Task: estimate the GGA-PBEsol result for Hg substituting for Ga in GaVC2 [P63mc] (12.5% Hg) (remark: doubtful).
Answer: lattice parameter c 10.14 Å and mean distance between the dopant and its 4 nearest neighbours 2.208 Å